Task: estimate the HISS result for Ti6Cu4In5Pb (Amm2) (remark: doubtful: the cell and its end members may not have kept one structure).
Answer: Ti3Cu2In3–Ti3Cu2Pb3 mixing energy (P-62m endmembers as reference) 4.154 meV atom⁻¹